Computed values

compound  space group  theory  lattice parameter a [angstrom]  c-axis length [angstrom]  density ρ [g cm⁻³]  nearest-neighbor distance averaged over all atoms [angstrom]
Tl₃BiTe₄  No. 139  r2SCAN meta-GGA  6.377  13.28  8.196  3.181